Calculated properties

| Crystal | Theory | Conduction-band density-of-states effective mass [m₀] | N_c at 300 K [cm⁻³] | E_CB2 − E_CB1 [eV] | Valence-band hole effective mass [m₀] | Hole density-of-states effective mass [m₀] | Valence-band effective DOS at 300 K [cm⁻³] |
|---|---|---|---|---|---|---|---|
| apatite-type Ba2La3Si3O12F | DFT (r2SCAN) | 12 | 1e+21 | 0.00 | 5.1 | 4.9 | 2.8e+20 |